Simulation summary

| Formula | Case | Functional | Remark | Result |
|---|---|---|---|---|
| F/Si0.5Ge0.5(100)-(2×1) at a coverage of one F on each dimer atom | etch step F2(g) → F (on a further Ge) + F (on the site's neighbour Si and a further Ge), with the surface's Si-Ge parted (the first reaction of F2 near the Si-Si back bond of (*Si)2SiF2; once the site has reacted with 1 F2), near the site: one Si that starts bonded to Si at 2.33, Ge at 2.39, Ge at 2.39 and Ge at 2.40 Å, 1.22 nm² cell | r2SCAN+rVV10 | this method missed its lab check on barriers; another bond may react more easily; one random arrangement of the alloy | energy barrier from the adsorbed reactants to the transition state 0.07 eV; energy of the transition state with respect to the infinitely separated reactants -0.16 eV; Ea (reverse) 4.83 eV; overall forward barrier (maximum energy rise between any two states in reaction order) 0.07 eV |
| SiO2(101) (α-cristobalite, 4.9 single silanols/nm²) | reaction O-H* + Ti(C5Me5)(OMe)3 → O-Ti(OMe)3* + C5Me5H (first ligand exchange), 1.63 nm² cell | r2SCAN+rVV10 | this method missed its lab check on barriers | Ea (from the adsorbed state) 1.19 eV; barrier height measured from the separated reactants -0.15 eV; reverse activation barrier Ea,r with respect to the adsorbed products 0.69 eV |